Calculated properties

Calculations on ZnCdSi2O6 (R3, no. 146) with DFT (r2SCAN) yield a density ρ of 5.587 g/cm3, an avg. NN distance rNN of 1.837 angstrom, a lattice constant a of 4.831 angstrom, a cell length c of 14.56 angstrom and an average distance from the Si site to its 6 nearest neighbors of 1.801 angstrom.

With DFT (PBEsol), we obtain for PtTa4C4Sn (P3m1) (at 4.5 GPa) a cell volume per atom of 15.2 Å³/atom.

With optB88-vdW, we obtain for Ti3SiGe4 (P3m1) (remark: doubtful: the gap is so narrow that the bands may be crossed or inverted) a calculated direct band gap of 0.217 eV.

Calculations on tetragonal pentamolybdenum trisilicide ((110) in-plane biaxial strain of +3%) with DFT (PBEsol) yield a mean density of states in a window of roughly ±0.4 eV centred on EF of 0.682 states/eV per atom, an E_strained − E_unstrained of 34.81 meV atom⁻¹ and an average in-plane normal stress (+ tensile, − compressive) of 12.54 GPa.

Calculations on a 2D slab of ZrHfS4 with PBE+SOC yield a calculated direct band gap of 1.160 eV.

With DFT (LDA), we obtain for Cu2SiO4 (I41/amd) (+2.4% biaxial strain in the (001) plane) a net spin moment of 0.00 μB/atom.

With DFT (LDA), we obtain for SrHg2 (P6/mmm) (remark: doubtful: the pseudopotential, basis or grid may have caused an error) a Voigt–Reuss–Hill shear modulus of 28.52 GPa, a Young's modulus (Voigt–Reuss–Hill average) of 74.69 GPa, an elastic modulus C11 of 160.5 GPa, an elastic modulus C12 of 88.38 GPa, an elastic modulus C13 of 42.68 GPa and an elastic modulus C33 of 51.38 GPa.

With PET-OMat-S (machine-learned potential), we obtain for AlGaAsP (Cm, no. 8) (under uniaxial strain of +1.5% in the [100] direction) an E_strained − E_unstrained of 1.735 meV atom⁻¹ and a uniaxial normal stress (compression negative) of 1.677 GPa.

Calculations on chalcopyrite SnBeAs2 (under uniaxial strain of -0.5% in the [110] direction) with DFT (PBEsol) yield a strain averaged over the two transverse directions of 0.108 %.

With DFT (PBEsol), we obtain for RuZrSr2O6 (P4/mmm, no. 123) a ΔHf of -2.63 eV atom⁻¹.

Calculations on YGaIn2N4 (Pm, no. 6) with DFT (PBEsol) yield a me* of 0.12 m₀.

With DFT (PBEsol), we obtain for LiNaS2 (P6_3/mmc, no. 194) (under uniaxial strain of +0.8% in the [1-100] direction) a cell volume per atom of 19.1 Å³/atom.

With PET-MAD-S 1.6 (machine-learned potential), we obtain for SrCa2F6 (P-3m1) a ΔHf of -4.26 eV atom⁻¹.

Calculations on Ni2Pt3Fe (P2/m, no. 10) ((001) in-plane biaxial strain of -0.8%) with DFT (PBEsol) yield a lattice constant a of 7.670 angstrom, a unit-cell edge length b of 2.657 angstrom, a cell length c of 8.093 angstrom, a density ρ of 16.27 g/cm3, an avg. NN distance rNN of 2.598 angstrom and a shortest Pt nearest-neighbour distance of 2.583 angstrom.

Calculations on B2 TiPt (Pm-3m) with DFT (PBE) yield a mean density of states in a window of roughly ±0.2 eV centred on EF of 1.470 states/eV per atom, an average Fermi velocity of 3.779 10⁵ m/s, an elastic modulus C11 of 153.3 GPa, an elastic modulus C12 of 200.0 GPa and an elastic modulus C44 of 49.88 GPa.

With rigid-ion Morse (force field), we obtain for Ba3ZrSn2O9 (P4/mmm) an elastic modulus C44 of 91.97 GPa, a Poisson's ratio (Hill) of 0.251, a speed of sound (longitudinal, polycrystalline) of 6.534 km/s, a polycrystalline shear wave velocity of 3.767 km/s and a Debye temperature (elastic) of 513.0 K.